According to r2SCAN, the (110) cubic SrPtSi surface (P2_13, cubic) (Sr termination above SrPtSi) has a work function of 2.44 eV.
According to r2SCAN, the (100) monoclinic Gd2Mo2C3 surface (C2/m, monoclinic) (half a plane of C termination above Gd) has a work function of 4.03 eV.
According to r2SCAN, the (100) cubic PrV2Al20 surface (Fd-3m, cubic) (4 Al termination above Al) has a work function of 4.34 eV.
At the r2SCAN level, the (001) tetragonal Mg3Pd4Ga surface (I4/mmm, tetragonal) (2 Mg termination above 2 Pd) shows a work function of 3.40 eV.
According to r2SCAN, the (111) cubic UCr2Al20 surface (Fd-3m, cubic) (3 Al termination above 3 Al and U) has a work function of 4.14 eV.
According to r2SCAN, the (001) surface of BaAgSn3 (I4mm) (ending in Ba over Sn) has a work function of 1.95 eV.
According to r2SCAN, the (100) orthorhombic YNiSn surface (Pnma, orthorhombic) (Y termination above NiSn) has a work function of 2.61 eV.
According to r2SCAN, the (100) orthorhombic MgRuO4 surface (Pnc2, orthorhombic) (O termination above O and Ru) has a work function of 7.48 eV.
According to r2SCAN, the (10-11) surface of W6Fe7 (R-3m) (ending in half a plane of W over W and Fe) has a work function of 4.64 eV.
At the r2SCAN level, the (100) tetragonal ErCu4Al8 surface (I4/mmm, tetragonal) (half a plane of Al termination above Al and 4 Cu) shows a work function of 4.48 eV.
At the r2SCAN level, the (110) Heusler YCu2In surface (YCu2In termination above YCu2In) shows a work function of 3.62 eV.
According to r2SCAN, the (100) cubic HoCu4Ag surface (F-43m, cubic) (2 Cu termination above Ho) has a work function of 4.26 eV.